- triclinic CsYIn$_{2}$Br$_{3}$Cl$_{3}$ (P1): PBEsol average nearest-neighbor distance for bromine atoms 2.796 Å